DFT results

Formula, Space group, Functional, Highest zone-centre vibration of the computed cell [cm⁻¹]
Ba3SrO4, Pm-3m, r2SCAN, 234.3